Calculated properties

Within rev-vdW-DF2, surface dissociation of adsorbed N₂ to 2 adsorbed N atoms on the aluminum-terminated (100) facet of RuAl (remark: this method missed its lab check) is found to have an activation energy from the adsorbed reactant of 1.01 eV and an ETS − E(gas-phase reactant) of 0.29 eV.

Within optB88-vdW//rev-vdW-DF2, the reaction CH3OH* → CH3O* + H* on Mo(110) precovered with 2.3 (Cp) per nm² (1.75 nm² cell) (remark: the same calculation in rev-vdW-DF2 missed its lab check on clean surfaces' barriers; the barrier may be too high, as the path starts above the reactants' lowest state) is found to have an activation energy from the adsorbed reactant of 0.47 eV and an Ea,rev (from separately adsorbed products) of 1.99 eV.

Within optB88-vdW//rev-vdW-DF2, SiH₃F(ads) → SiH₃(ads) + F(ads) on CoSi(100) with mixed Co/Si termination (remark: the same calculation in rev-vdW-DF2 missed its lab check; the saddle has no imaginary mode on a rigid slab; it probably has a faster way to split) is found to have an activation energy from the adsorbed reactant of 0.34 eV and an ETS − E(gas-phase reactant) of -0.76 eV.

Within r²SCAN+rVV10//rev-vdW-DF2, the reaction CNH* → CN* + H* on Al/Ir-terminated IrAl(110) (remark: the same calculation in rev-vdW-DF2 missed its lab check) is found to have an activation energy from the adsorbed reactant of 1.00 eV.

Within RPBE//rev-vdW-DF2, the reaction Al(hfac)(CH3)* → Al(CH3)* + hfac* on Al-terminated θ-CuAl2(001) (hfac: hexafluoroacetylacetonate) (remark: the saddle has no imaginary mode on a rigid slab; the barrier may be too low, as DFT didn't follow the whole path) is found to have an activation energy from the adsorbed reactant of 1.35 eV.

the reaction Co(CH3CH(CH2)CH3)Cl* → Co(CH3C(CH2)CH3)Cl* + H* on Al/Co-terminated CoAl(110) was studied in optB88-vdW//rev-vdW-DF2 (remark: the same calculation in rev-vdW-DF2 missed its lab check; the program warned about an electronic state; the barrier may be too low, as DFT didn't follow the whole path; the saddle is mainly another motion than the bond's breaking), where its activation energy from the adsorbed reactant equals 0.27 eV.

Within rev-vdW-DF2, the CH₃CH₂CHC* → CH₃CHCHC* + H* step on the Al-terminated γ-TiAl(110) slab (remark: this method missed its lab check) is found to have an activation energy from the adsorbed reactant of 1.04 eV.

Within optB88-vdW//rev-vdW-DF2, BCl₂* → BCl* + Cl* on Ir(111) (remark: the same calculation in rev-vdW-DF2 missed its lab check) is found to have an activation energy from the adsorbed reactant of 0.09 eV.